{"compound": "aragonite-type SrCO3(101) slab", "method": "r2SCAN", "IP [eV]": 5.53}
{"compound": "Rb2AuBi", "space_group": "Cmcm", "system": "(100) surface", "method": "r²SCAN+rVV10", "IP [eV]": 1.83}
{"compound": "t-ZrO2(101) slab", "method": "r2SCAN", "IP [eV]": 7.25}
{"compound": "LiNdBe2F8(100) slab", "space_group": "P2_1", "method": "r2SCAN", "remark": "4f levels left out", "IP [eV]": 9.33}
{"compound": "MnFe6In4SnO18(11-20) slab", "space_group": "P312", "method": "r²SCAN+U", "IP [eV]": 5.40}
{"compound": "Bi2SnSe4(0001) slab", "space_group": "R-3m", "method": "r²SCAN+rVV10", "IP [eV]": 5.84}
{"compound": "cotunnite HfO2", "space_group": "Pnma", "system": "(001) surface", "method": "r2SCAN", "IP [eV]": 7.84}
{"compound": "Ca2SnS4", "space_group": "Pbam", "system": "(111) surface", "method": "r²SCAN+rVV10", "IP [eV]": 5.64}
{"compound": "CdTiN2(100) slab", "space_group": "I4_1/amd", "method": "r2SCAN", "IP [eV]": 3.87}
{"compound": "hauerite (MnS2)", "space_group": "Pa-3", "system": "(100) surface", "method": "r²SCAN+rVV10", "IP [eV]": 5.20}
{"compound": "MgZr2O2N2(100) slab", "space_group": "F-43m", "method": "r2SCAN", "IP [eV]": 4.38}
{"compound": "VO(11-1) slab", "space_group": "R-3m", "method": "r2SCAN", "IP [eV]": 3.31}